First-principles data

B20 CoSi, -1% uniaxial strain along [001]
functional: GFN1-xTB (tight binding)
lowest optical phonon at the zone centre (negative if imaginary): 166.6 cm⁻¹

tetragonal SiGe in I4̄m2, tetragonal, -1.6% biaxial strain in the (001) plane
functional: GFN1-xTB (tight binding)
lowest optical phonon at the zone centre (negative if imaginary): 70.35 cm⁻¹

Ti2GaAl in P4/mmm, +2.25% biaxial strain in the (001) plane
functional: MACE-MPA-0 (machine-learned potential)
lowest optical phonon at the zone centre (negative if imaginary): 144.1 cm⁻¹

rhombohedral Sc₃NO₃ in R3̄m, rhombohedral
functional: MACE-MPA-0 (machine-learned potential)
lowest optical phonon at the zone centre (negative if imaginary): 125.6 cm⁻¹

tetragonal Hg₄ZnS₅ in I4̄m2, tetragonal
functional: PBEsol
lowest optical phonon at the zone centre (negative if imaginary): 21.35 cm⁻¹

tetragonal Zn₂Na₂CSe in P4mm, tetragonal
functional: PET-OMat-S (machine-learned potential)
lowest optical phonon at the zone centre (negative if imaginary): 47.59 cm⁻¹

rhombohedral Pt₂NaS₃ in R3̄m, rhombohedral
functional: MACE-MPA-0 (machine-learned potential)
lowest optical phonon at the zone centre (negative if imaginary): 66.06 cm⁻¹

ZrGa2-type Al₂Ti, +2% uniaxial strain along [010]
functional: PET-OMAD-S (machine-learned potential)
lowest optical phonon at the zone centre (negative if imaginary): 206.8 cm⁻¹

monoclinic RuPd₃Ge₂Si₂ in Pm, monoclinic
functional: MACE-MPA-0 (machine-learned potential)
lowest optical phonon at the zone centre (negative if imaginary): 86.69 cm⁻¹

Al₄TeSe₂S, two-dimensional structure, +2% uniaxial strain in its plane, at right angles to a shortest lattice vector
functional: PET-OMAD-S+D3(BJ) (machine-learned potential)
lowest optical phonon at the zone centre (negative if imaginary): 52.03 cm⁻¹

Ga4HfO8 in C2/m
functional: MACE-MPA-0 (machine-learned potential)
lowest optical phonon at the zone centre (negative if imaginary): 93.47 cm⁻¹

tetragonal BiNb in I4₁md, tetragonal, -1.6% biaxial strain in the (001) plane
functional: PET-MAD-S 1.6 (machine-learned potential)
lowest optical phonon at the zone centre (negative if imaginary): 93.55 cm⁻¹

AlSi2NbO8 in I-4m2
functional: MACE-MPA-0 (machine-learned potential)
lowest optical phonon at the zone centre (negative if imaginary): -27.95 cm⁻¹

sphalerite (ZnS), -1.6% uniaxial strain along [001]
functional: Stillinger-Weber (force field)
lowest optical phonon at the zone centre (negative if imaginary): 473.8 cm⁻¹

tetragonal ScLa in P4/mmm, tetragonal, -1% biaxial strain in the (001) plane
functional: PBEsol
lowest optical phonon at the zone centre (negative if imaginary): 156.4 cm⁻¹

K2AgGaF6 in Fm-3m, on the lattice of K2AgInF6
functional: PET-OMat-S+D3(BJ) (machine-learned potential)
lowest optical phonon at the zone centre (negative if imaginary): -63.82 cm⁻¹